First-principles data

Crystal, Case, Theory, Remark, Mean reaction energy (from zero up to this coverage) [eV], Mean reaction energy (from 1.0 per nm² up to this coverage) [eV]
"GaN (0001) face bearing NH3 on one in four first-layer Ga atoms and NH2 on all the others, once Br has displaced 2.9 NH2/nm²", "reaction NH2(surface) + HBr(g) → Br(surface) + NH3(g), 1.05 nm² cell", RPBE//r2SCAN+rVV10, "not checked against measurements; a rebuilt layer, which a real surface needn't reach; the polar slab has an unscreened field", -1.21, -1.26